Crystal & Case & Method & Remark & Result \\
\hline
Si-O hydrolysis step in acidic wet etching of SiO2 (modeled by the Si(OH)F2-OSi(OH)3 cluster) with aqueous H3O⁺ & 3 additional explicit water molecules, 1 M etchant, associative mechanism & ωB97M-V/C-PCM//B3LYP-D4 & this method missed its lab check; probably too high, as the hydronium must stay beside the bond & Gibbs energy barrier at 25 °C (largest rise from the reactants or any minimum reached first) 82.7 kJ/mol; log10 of the Eyring rate per bond in s⁻¹ (25 °C, 1 mol/L of etchant) -1.7 \\
Si–O scission (cluster: Si(CH3)(OH)2-OSi(OH)3, model for: low-k OSG, etchant: HF, solvent: water) & 3 added explicit waters, c(etchant) = 1 mol/L, associative path instead of the lowest path located & ωB97M-V/SMD//B3LYP-D4 & this method missed its lab check & Gibbs energy barrier at 25 °C (largest rise from the reactants or any minimum reached first) 76.9 kJ/mol \\
Si–Si oxidation reaction between the ClO⁻ anion and the SiH2(SiH3)–SiH3 molecular cluster model of silicon in water & 3 additional explicit water molecules, 1 M etchant, single-step oxidation, alternative to the lowest pathway found & ωB97M-V/SMD//B3LYP-D4 & this method missed its lab check & Gibbs energy barrier at 25 °C (largest rise from the reactants or any minimum reached first) 61.0 kJ/mol \\
aqueous Sn-O scission with Cl⁻ as the etching species (Sn(OH)3-OSn(OH)3 cluster for SnO2) & 3 additional explicit H₂O, etchant at 1 mol L⁻¹, path starting with binding of the new group at the metal center & LC-ωPBE-D3(BJ)/SMD//B3LYP-D4 & this method missed its lab check; the metal has fewer neighbors than in many solids, so may react far more easily than its film; the metal may hold too few waters; ωB97M-V's barriers on metals are below measured ones; forms with a further bridge, which can be much lower, were left out & Gibbs energy barrier at 25 °C (largest rise from the reactants or any minimum reached first) 46.5 kJ/mol; log10 of the Eyring rate per bond in s⁻¹ (25 °C, 1 mol/L of etchant) 4.7 \\
the aqueous cleavage of the Si-O bond of Si(SiH3)3-OH (a cluster model of silicon) by H3PO4 & 3 further explicit waters, etchant at 1 mol/L, direct path with no adduct & ωB97M-V/SMD//B3LYP-D4 & this method missed its lab check & Gibbs energy barrier at 25 °C (largest rise from the reactants or any minimum reached first) 57.4 kJ/mol; log10 of the Eyring rate per bond in s⁻¹ (25 °C, 1 mol/L of etchant) 2.7; log10 of the second-order Eyring rate constant per bond in L mol⁻¹ s⁻¹ (25 °C, dilute limit) 2.7 \\
aqueous cleavage of the Si-O bond of Si(OH)2-O in the ring Si(OH)2O(SiH2O)4 (a cluster model of SiO2) by F⁻ & 3 additional explicit water molecules, 1 M etchant, associative mechanism & r²SCAN-D4/SMD//B3LYP-D4 & this method missed its lab check & Gibbs energy barrier at 25 °C (largest rise from the reactants or any minimum reached first) 46.3 kJ/mol; log10 of the Eyring rate per bond in s⁻¹ (25 °C, 1 mol/L of etchant) 4.7 \\
aqueous Si–N hydrolysis of the Si(OH)3-NH2 cluster model of SiN_x with water as the attacking species & microsolvated by 4 additional waters, in pure water, associative channel & ωB97M-V/C-PCM//B3LYP-D4 & this method missed its lab check; ωB97M-V's Si-N barriers are far below those from measured etch rates & Gibbs energy barrier at 25 °C (largest rise from the reactants or any minimum reached first) 57.6 kJ/mol; log10 of the Eyring rate per bond in s⁻¹ (25 °C, in pure water) 2.7 \\
aqueous reaction of HCl with Si(NH2)2(OH)–NHSiH3 (a molecular model of silicon nitride) to cleave the Si–N linkage & 3 additional explicit water molecules, 1 M preassociated etchant, associative pathway & DLPNO-CCSD(T)/CBS//B3LYP-D4 plus ωB97M-V/SMD solvation & this method missed its lab check; probably overstates the barrier, as another protonated group would leave first; ωB97M-V's Si-N barriers are far below those from measured etch rates & Gibbs energy barrier at 25 °C (largest rise from the reactants or any minimum reached first) 110.6 kJ/mol; log10 of the Eyring rate per bond in s⁻¹ (25 °C, 1 mol/L of preassociated etchant) -6.6 \\
the aqueous cleavage of the Si-Si bond of Si(OH)F2-SiH3 (a cluster model of silicon) by HF & 3 further explicit waters, etchant at 1 mol/L, associative path & LC-ωPBE-D3(BJ)/SMD//B3LYP-D4 & this method missed its lab check & Gibbs energy barrier at 25 °C (largest rise from the reactants or any minimum reached first) 115.3 kJ/mol; log10 of the Eyring rate per bond in s⁻¹ (25 °C, 1 mol/L of etchant) -7.4 \\
the aqueous oxidation of the Si-Si bond of Si(OH)3-SiH3 (a cluster model of silicon) by H2O2 & 3 further explicit waters, etchant at 1 mol/L, multistep oxidation & ωB97M-V/SMD//B3LYP-D4 & this method missed its lab check & Gibbs energy barrier at 25 °C (largest rise from the reactants or any minimum reached first) 104.3 kJ/mol; log10 of the Eyring rate per bond in s⁻¹ (25 °C, 1 mol/L of etchant) -5.5; log10 of the second-order Eyring rate constant per bond in L mol⁻¹ s⁻¹ (25 °C, dilute limit) -5.5 \\
reaction in which aqueous H2O2 retains its O–O bond while splitting the Ti–N bond of a Ti(OH)3-NH2 cluster mimicking an oxidized titanium nitride surface & 3 additional explicit H₂O, etchant at 1 mol L⁻¹, path starting with binding of the new group at the metal center & PBE0-D3(BJ)/SMD//B3LYP-D4 & this method missed its lab check; the metal has fewer neighbors than in many solids, so may react far more easily than its film; the metal may hold too few waters; ωB97M-V's barriers on metals are below measured ones & Gibbs energy barrier at 25 °C (largest rise from the reactants or any minimum reached first) 48.2 kJ/mol; log10 of the Eyring rate per bond in s⁻¹ (25 °C, 1 mol/L of etchant) 4.3 \\
aqueous cleavage of the Ti-N bond of Ti(OH)3-NHTi(OH)3 (a cluster model of the oxidised surface of a nitride of Ti) by HO2⁻ (keeping its O-O bond) & 3 additional explicit H₂O, etchant at 1 mol L⁻¹, path starting with binding of the new group at the metal center & ωB97M-V/SMD//B3LYP-D4 & this method missed its lab check; a lower path may exist; the metal has fewer neighbors than in many solids, so may react far more easily than its film; the metal may hold too few waters; ωB97M-V's barriers on metals are below measured ones; forms with a further bridge, which can be much lower, were left out & Gibbs energy barrier at 25 °C (largest rise from the reactants or any minimum reached first, even off the path) 38.7 kJ/mol; log10 of the Eyring rate per bond in s⁻¹ (25 °C, 1 mol/L of etchant) 6.0 \\
aqueous cleavage of the Si-O bond of Si(OSiH3)2(SiH3)-OSiH3 (a cluster model of silicon's native oxide) by acid hydrolysis with H3O⁺ & 3 additional explicit waters, etchant concentration 1 mol/L, direct mechanism with no adduct formation, alternative to the lowest-energy path located & ωB97M-V/SMD//B3LYP-D4 & this method missed its lab check; probably too high, as the hydronium must stay beside the bond & Gibbs energy barrier at 25 °C (largest rise from the reactants or any minimum reached first) 99.9 kJ/mol \\
OH⁻-mediated Si–N bond breaking in the Si(NH2)2F-N(SiH3)2 cluster model of silicon nitride in water & 3 additional explicit water molecules, 1 M etchant, associative mechanism & ωB97M-V/SMD//B3LYP-D4 & this method missed its lab check; probably overstates the barrier, as another protonated group would leave first; ωB97M-V's Si-N barriers are far below those from measured etch rates & Gibbs energy barrier at 25 °C (largest rise from the reactants or any minimum reached first, even off the path) 50.9 kJ/mol; log10 of the Eyring rate per bond in s⁻¹ (25 °C, 1 mol/L of etchant) 3.9 \\
the aqueous cleavage of the Si-Si bond of Si(OH)3-SiH3 (a cluster model of silicon) by OH⁻ & 3 further explicit waters, etchant at 1 mol/L, associative path & LC-ωPBE-D3(BJ)/SMD//B3LYP-D4 & this method missed its lab check & Gibbs energy barrier at 25 °C (largest rise from the reactants or any minimum reached first) 49.2 kJ/mol; log10 of the Eyring rate per bond in s⁻¹ (25 °C, 1 mol/L of etchant) 4.2 \\
silicon–hydrogen bond hydrolysis in SiF3-H by liquid water & microsolvated by 3 additional waters, in pure water, associative channel & DLPNO-CCSD(T)/CBS//B3LYP-D4 plus ωB97M-V/SMD solvation & this method missed its lab check & Gibbs energy barrier at 25 °C (largest rise from the reactants or any minimum reached first) 74.6 kJ/mol; log10 of the Eyring rate per bond in s⁻¹ (25 °C, in pure water) -0.3 \\